| formula | symmetry | functional | E_form [eV per atom] | observed |
|---|---|---|---|---|
| Li-Co-Al compound LiCoAl2 | P4/mmm | DFT-PBE | -0.36 | - |
| thorite (ThSiO4) | - | DFT (r2SCAN) | -3.63 | formation enthalpy = -2117.5 kJ/mol (thorite, 298.15 K) |